InBiO2(10-10) surface (P63/mmc), 14.5 Å film
functional: r2SCAN+D3(BJ)
remark: doubtful: it includes the strain energy of another functional's geometry
surface energy: 0.87 J/m2

Zr2ZnIn(110) surface (Pmmm), 7.4 Å film
functional: vdW-DF2
remark: doubtful: it includes the strain energy of another functional's geometry
surface energy: 1.09 J/m2